Formula	Space group	Case	Theory	Result
Sr2ZnNAs	P21/m	(010) surface, slab thickness = 4.0 Å	hybrid DFT (HSE06)	calculated band gap 1.4 eV
V8Au	I4/mmm	(110) surface, slab thickness = 6.3 Å	DFT (r2SCAN)	surface energy γ 3.3 J m-2
La2WN4	Fddd	(010) surface, slab thickness = 5.3 Å	hybrid DFT (HSE06)	conduction band minimum below the vacuum level 2.9 eV
pyrochlore In2Si2O7	-	platinum substitutional on silicon, 1/8 substitution	hybrid DFT (HSE06)	calculated widest DOS gap near the Fermi level E_F 3.540 eV; calculated energy separation between the highest filled and lowest empty states 3.540 eV